Computed values

crystal  symmetry  system  method  remark  result  measured
Lu2O2(O2)  C2/m  -  r²SCAN with HSE06 band edges  only lower bounds  p type limit above valence band -0.06 eV; n type limit below conduction band 3.17 eV  -
CrP2 (chromium phosphide)  C2/m  (0 0 1) face, terminated by P over Cr  DFT (r2SCAN)  -  work function 5.27 eV  -
hexagonal BN  -  Vac_{B}–Vac_{N} center  hybrid DFT (HSE06)  the host may rearrange around v_B–v_N(+2); v_B can rearrange into a lower defect  binding energy (positive if they attract) (Fermi level at the valence band's top) 3.79 eV  -
X2-O5SiY2  C2/c  point defect Al_{Si}, in the growth limit that most favours this defect  r²SCAN with HSE06 band edges  -  formation energy with Fermi level in mid gap -0.01 eV  -
Mg3Nb6O11 (magnesium niobium oxide)  P-3m1  (01-11) face, terminated by Mg over Nb, from the bulk band edges  hybrid DFT (HSE06)  -  electron affinity 1.54 eV  -
YRhSi (yttrium rhodium silicide)  Pnma  (1 0 0) face, terminated by a half layer of Y over Rh  DFT (r2SCAN)  -  tensile surface stress averaged over directions 1.9 N/m  -
bixbyite In2O3  Ia-3  Ti on In's site next to a vacancy of In  DFT (r2SCAN)  the host may rearrange around Ti_In–v_In(+1)  transition level above valence band (+1/-2) 0.97 eV  -
Sr2CaWO6  P21/c  Pm on Ca's site  r²SCAN with HSE06 band edges  further charges may be stable  emission width at 300 K (hole capture at charge 0) 0.64 eV  -
Cd3BeS4 (cadmium beryllium sulfide)  I-42m  point defect S_{Cd}, 2a site (0, 0, 0), most favorable growth conditions for the defect  r²SCAN with HSE06 band edges  further charges may be stable  formation energy with Fermi level at valence band top (charge +4) 0.88 eV; formation energy with Fermi level at valence band top (charge +3) 0.43 eV; formation energy with Fermi level at valence band top (charge +2) 0.81 eV; formation energy with Fermi level at valence band top (charge +1) 1.03 eV; formation energy with Fermi level at valence band top (charge 0) 1.71 eV; formation energy with Fermi level at valence band top (charge -1) 3.58 eV  -
ordered Mg0.5Zn0.5Se  Pmn21  point defect Se_{Zn}, in the growth limit that most favours this defect  r²SCAN+rVV10 with HSE06 band edges  -  formation energy with Fermi level at valence band top (charge +2) 0.68 eV; formation energy with Fermi level at valence band top (charge +1) 1.02 eV; formation energy with Fermi level at valence band top (charge 0) 1.81 eV; formation energy with Fermi level at valence band top (charge -1) 3.85 eV; formation energy with Fermi level at valence band top (charge -2) 6.19 eV  -
wurtzite BeO  -  -  DFT (r2SCAN)  -  formation energy -2.98 eV/atom  formation enthalpy = -599 kJ/mol (298 K)
La-Ni-Ga compound La2NiGa12  P4/nbm  (1 0 2) face, terminated by Ga over 2 Ga, Ga, 2 Ga, Ga, La2Ni and 2 Ga  DFT (r2SCAN)  -  work function 4.25 eV  -